{"compound": "Tl2Ge2O7", "space_group": "P21/c", "system": "(011) surface", "method": "DFT (r2SCAN)", "surface energy [J m-2]": 0.76}
{"compound": "F-43m InP(110) on Ia-3 Lu2O3(110)", "method": "r2SCAN+rVV10", "ideal work of separation (W_sep) [J m-2]": 0.744, "shortest interatomic distance across the interface [Å]": 2.20, "interfacial dipole shift [eV]": 1.48}
{"compound": "Re(0001)/NbC(001)", "method": "r2SCAN+rVV10", "separation work [J m-2]": 3.69, "work of adhesion Wad (at most 2γ_metal) [J m-2]": 3.69, "Young contact angle θY [degrees]": 81.3, "metal–substrate distance [Å]": 1.54}
{"compound": "Fm-3m ScN(100) on Pn-3m SiC2N4(110)", "method": "r2SCAN+rVV10 with HSE06 band edges", "valence-band edge of the film above that of the substrate [eV]": 1.88, "conduction-band edge of the film above that of the substrate [eV]": -2.76}
{"compound": "MgAl2O4(111)/hexagonal GaN(11-20) stack", "method": "r2SCAN+rVV10 with HSE06 band edges", "valence-band edge of the film above that of the substrate [eV]": -0.752, "conduction-band edge of the film above that of the substrate [eV]": 3.32}
{"compound": "film of Cu3Sn(100) on AlP(110)", "method": "r2SCAN+rVV10", "remark": "this method failed a lab check: work of separation", "ideal work of separation (W_sep) [J m-2]": 1.44}
{"compound": "Fm-3m CsF(100) on Fm-3m NaBr(100)", "method": "r2SCAN+rVV10 with HSE06 band edges", "valence-band edge of the film above that of the substrate [eV]": -2.81, "conduction-band edge of the film above that of the substrate [eV]": -0.804}
{"compound": "CaF2(110)/Lu2WO6(101) stack, coincidence cell 3", "method": "r2SCAN+rVV10 with HSE06 band edges", "valence-band edge of the film above that of the substrate [eV]": -2.44, "conduction-band edge of the film above that of the substrate [eV]": 2.32}
{"compound": "Nb2O5(100)/rhombohedral MoS2(0001) stack", "method": "r2SCAN+rVV10 with HSE06 band edges", "valence-band edge of the film above that of the substrate [eV]": -2.87, "conduction-band edge of the film above that of the substrate [eV]": -0.175}
{"compound": "film of CrB(111) on AlGaN2(110) [wurtzite (10-10)], coincidence cell 2", "method": "r2SCAN+rVV10", "remark": "this method failed a lab check: work of separation", "ideal work of separation (W_sep) [J m-2]": 2.32}
{"compound": "film of Au(100) on PbClF(001)", "method": "r2SCAN+rVV10", "shortest interatomic distance across the interface [Å]": 2.80, "interfacial dipole shift [eV]": 0.321}
{"compound": "P63/mmc BN(0001) on Fm-3m CaF2(111)", "method": "r2SCAN+rVV10 with HSE06 band edges", "valence-band edge of the film above that of the substrate [eV]": 2.73, "conduction-band edge of the film above that of the substrate [eV]": -1.24}
{"compound": "film of ZrN(100) on ZrPtGe(001)", "method": "r2SCAN+rVV10", "ideal work of separation (W_sep) [J m-2]": 2.41, "shortest interatomic distance across the interface [Å]": 2.14, "work function difference (film minus the substrate) [eV]": -2.52}
{"compound": "film of NbP(103) on InF3(10-14), coincidence cell 2", "method": "r2SCAN+rVV10", "shortest interatomic distance across the interface [Å]": 2.10, "interfacial dipole shift [eV]": -0.858}
{"compound": "SrO(100)/zinc-blende BN(100) stack", "method": "r2SCAN+rVV10 with HSE06 band edges", "valence-band edge of the film above that of the substrate [eV]": -3.17, "conduction-band edge of the film above that of the substrate [eV]": -4.19}
{"compound": "W4Ni5P3", "space_group": "Amm2", "method": "a learned potential, on a structure that the potential relaxed and DFT didn't", "volume after relaxation with a machine-learning interatomic potential instead of DFT [Å3/atom]": 12.02, "E_f (MLIP energy and geometry, not DFT-relaxed) [eV/atom]": -0.194, "MLIP energy above competing phases (MLIP-relaxed structure, no DFT relaxation) [meV per atom]": 176}
{"compound": "film of KH(100) on Ba2NF(10-14)", "method": "r2SCAN+rVV10", "ideal work of separation (W_sep) [J m-2]": 0.583, "shortest interatomic distance across the interface [Å]": 2.76, "interfacial dipole shift [eV]": -0.255}
{"compound": "Nb3N2", "space_group": "P6322", "method": "r2SCAN+rVV10", "cell volume per atom [Å3/atom]": 12.3}
{"compound": "CuMg2AlS4", "space_group": "Pmn21", "system": "partner: Ag(001)", "method": "r2SCAN+rVV10", "Wad on Ag(001) (r²SCAN+rVV10) [J m-2]": 0.87, "Wad/W_coh with Ag(001) (r²SCAN+rVV10)": 0.34}
{"compound": "SrF2(110)/Ge(110) stack, coincidence cell 2", "method": "r2SCAN+rVV10 with HSE06 band edges", "valence-band edge of the film above that of the substrate [eV]": -6.90, "conduction-band edge of the film above that of the substrate [eV]": 1.50}
{"compound": "Cr3N2", "space_group": "R-3c", "method": "r2SCAN+rVV10", "E_f [eV/atom]": -0.51}
{"compound": "film of Rb2O(110) on Na2HgO2(110)", "method": "r2SCAN+rVV10", "ideal work of separation (W_sep) [J m-2]": 0.455, "shortest interatomic distance across the interface [Å]": 2.46, "interfacial dipole shift [eV]": -0.995}
{"compound": "MgBr2(0001)/YOF(0001) stack", "method": "r2SCAN+rVV10 with HSE06 band edges", "valence-band edge of the film above that of the substrate [eV]": -0.600, "conduction-band edge of the film above that of the substrate [eV]": -1.80}
{"compound": "CdSe(0001) contacted by NiAs", "method": "r2SCAN with HSE06 band edges", "remark": "this method failed a lab check: a barrier's change between two contacts on one III–V crystal; this method failed a lab check: a barrier's change between two nitrides or other such compounds on Si or Ge", "ΦBn [eV]": 0.302, "ΦBp [eV]": 1.11}